{"formula": "Bi1 O3 Zn1", "sg": "R3, no. 146", "xc": "HSE06 + spin-orbit coupling", "S (undoped, 900 K) [uV/K]": -441}
{"formula": "Au1 O1", "sg": "C2/c, no. 15", "xc": "r2SCAN + spin-orbit coupling", "remark": "The undoped crystal's own electrons and holes change the coefficient by 10 μV/K or more up to 10²⁰ per cm³ at 300 K, up to 10²¹ at 600 K and up to 10²¹ at 900 K, and the second set's often at heavier doping and lower temperature too. Those values, of which some even have their sign reversed, hang on the overlap, and on giving electrons and holes the same relaxation time. r2SCAN can close a real gap. HSE06 gives these bands a gap of 0.08 eV", "S (undoped, 300 K) [uV/K]": -4, "S (undoped, 600 K) [uV/K]": -5, "S (undoped, 900 K) [uV/K]": -5}
{"formula": "Ge2 Sr1", "sg": "P-3m1, no. 164", "xc": "r2SCAN + spin-orbit coupling", "remark": "The undoped crystal's own electrons and holes change the coefficient by 10 μV/K or more up to 10²⁰ per cm³ at 300 K, up to 10²⁰ at 600 K and up to 10²⁰ at 900 K, and the second set's often at heavier doping and lower temperature too. Those values, of which some even have their sign reversed, hang on the overlap, and on giving electrons and holes the same relaxation time. r2SCAN can close a real gap. HSE06 gives these bands no gap", "S (undoped, 300 K) [uV/K]": -19, "S (undoped, 600 K) [uV/K]": -31, "S (undoped, 900 K) [uV/K]": -41}
{"formula": "Au1 Bi1 S1 Se1", "sg": "R3m, no. 160", "xc": "HSE06 + spin-orbit coupling", "intrinsic a-axis thermopower at 600 K [uV/K]": -408, "intrinsic a-axis thermopower at 900 K [uV/K]": -281, "intrinsic Scc(600 K) [uV/K]": 535, "intrinsic Scc(900 K) [uV/K]": 483}
{"formula": "Ba3Bi2Te2S4", "sg": "R-3m", "xc": "r2SCAN + spin-orbit coupling", "remark": "The undoped crystal's own electrons and holes change the coefficient by 10 μV/K or more up to 10¹⁸ per cm³ at 300 K, up to 10¹⁹ at 600 K and up to 10²⁰ at 900 K, and the second set's often at heavier doping and lower temperature too. Those values, of which some even have their sign reversed, hang on the gap, and on giving electrons and holes the same relaxation time. r2SCAN usually makes a gap too narrow. HSE06 gives these bands a gap of 0.33 eV", "S (undoped, 300 K) [uV/K]": -194, "S (undoped, 600 K) [uV/K]": -145, "S (undoped, 900 K) [uV/K]": -126}
{"formula": "Bi1 Ca1 Se4 Y1", "sg": "P2/m, no. 10", "xc": "r2SCAN + spin-orbit coupling", "S (undoped, 600 K) [uV/K]": -228, "S (undoped, 900 K) [uV/K]": -207}
{"formula": "FeSi2", "sg": "Cmce", "xc": "r2SCAN + spin-orbit coupling", "remark": "The undoped crystal's own electrons and holes change the coefficient by 10 μV/K or more up to 10¹⁹ per cm³ at 900 K, and the second set's often at heavier doping and lower temperature too. Those values hang on the gap, and on giving electrons and holes the same relaxation time. HSE06 gives these bands a gap of 1.60 eV", "intrinsic a-axis thermopower at 600 K [uV/K]": 678, "intrinsic a-axis thermopower at 900 K [uV/K]": 385, "intrinsic Sbb(600 K) [uV/K]": 455, "intrinsic Sbb(900 K) [uV/K]": 202, "intrinsic Scc(600 K) [uV/K]": 479, "intrinsic Scc(900 K) [uV/K]": 198}
{"formula": "cubic Na3PSe4", "xc": "r2SCAN + spin-orbit coupling", "S (undoped, 900 K) [uV/K]": -278}
{"formula": "ordered Mg0.2Cd0.8Se", "sg": "R3m, no. 160", "xc": "r2SCAN + spin-orbit coupling", "intrinsic a-axis thermopower at 900 K [uV/K]": -512, "intrinsic Scc(900 K) [uV/K]": -686}
{"formula": "S2 Sb2 Te1", "sg": "R-3m, no. 166", "xc": "HSE06 + spin-orbit coupling", "S (undoped, 600 K) [uV/K]": -363, "S (undoped, 900 K) [uV/K]": -225}
{"formula": "Bi2 O1 Sr4", "sg": "I4mm, no. 107", "xc": "HSE06 + spin-orbit coupling", "intrinsic a-axis thermopower at 600 K [uV/K]": -54, "intrinsic a-axis thermopower at 900 K [uV/K]": -40, "intrinsic Scc(600 K) [uV/K]": -45, "intrinsic Scc(900 K) [uV/K]": 17}
{"formula": "Pd1 S1 Sn1", "sg": "Pca2_1, no. 29", "xc": "r2SCAN + spin-orbit coupling", "remark": "The undoped crystal's own electrons and holes change the coefficient by 10 μV/K or more up to 10¹⁹ per cm³ at 300 K, up to 10²⁰ at 600 K and up to 10²⁰ at 900 K, and the second set's often at heavier doping and lower temperature too. Those values, of which some even have their sign reversed, hang on the gap, and on giving electrons and holes the same relaxation time. r2SCAN usually makes a gap too narrow. HSE06 gives these bands a gap of 0.33 eV", "intrinsic Scc(300 K) [uV/K]": -251, "intrinsic Scc(600 K) [uV/K]": -155, "intrinsic Scc(900 K) [uV/K]": -124}